First-principles data

| Crystal | Theory | Si-C bond distance to the departing ligand in the reactant complex [Å] | Total Wiberg-Mayer bond order to the leaving ligand | Reciprocal of the compliance constant of the bond that breaks [N/m] | Total Bader charge of the departing ligand in the reactant complex [e] | Vertical electronic dissociation energy (unrelaxed fragments) [kJ mol⁻¹] |
|---|---|---|---|---|---|---|
| gas-phase reaction SiMe3(iPr) → SiMe3 + iPr | PBE0-D3(BJ) | 1.893 | 0.85 | 265 | -0.70 | 386 |